Simulation summary

Formula; System; Theory; Remark; net Ni atom uptake per ALD cycle at 100 °C [atoms/nm²]; net Si atom uptake per ALD cycle at 100 °C [atoms/nm²]
thermal ALD of NiSi on Ni/Si-terminated NiSi(010) (axes b < a < c) from NiCl₂, then SiH₄, then H₂; doses: 10 Pa for 2 s then 100 Pa for 10 s then 100 Pa for 10 s, with 5 s purges; a mean-field microkinetic model on RPBE//rev-vdW-DF2 (worse than guessing on published processes); "this model missed its lab check; growth may be false or begin too cold, as the functionals may put it too far downhill; growth from the precursor alone may be false; some by-products' volatility is assumed; saturation is unsure, as dense layers rebuild the surface; self-limited growth; the amount may depend on the film's assumed reach"; 14; 15